| compound | space group | theory | remark | result | measured |
|---|---|---|---|---|---|
| NiAuSn4 | No. 123 | LDA | - | density of states N(E) averaged over approximately EF ± 0.4 eV 0.487 states/eV per atom | - |
| CdZn3Se2STe | No. 8 | optB86b-vdW | doubtful: it includes the strain energy of another functional's geometry | formation enthalpy -0.57 eV/atom | - |
| Cs2NaTa3O9 | No. 164 | r2SCAN | - | crystallographic density Dx 8.088 g/cm3; ⟨dNN⟩ 2.190 Å; a-axis length 5.747 Å; c 7.002 Å; mean bond length between the Cs site and its 12 nearest neighbours 2.885 Å | - |
| Nb2Ru2CN2 | No. 44 | HSE03 | - | density of states N(E) averaged over approximately EF ± 0.2 eV 0.236 states/eV per atom | - |
| chalcopyrite AgGaS2 | I-42d | r2SCAN | - | static dielectric constant 9.0 | static permittivity = 8.37 (chalcopyrite) |
| Ba2SiF8 | No. 12 | PBEsol | - | formation enthalpy -3.62 eV/atom | - |
| Ga5AlAs2Sb4 | No. 156 | HSE06 | - | calculated min. direct gap 0.228 eV | - |
| Ag2CdZrTe4 | No. 121 | HSE06 | - | calculated min. direct gap 1.572 eV; hole conductivity effective mass (directional harmonic mean) 0.741 m0 | - |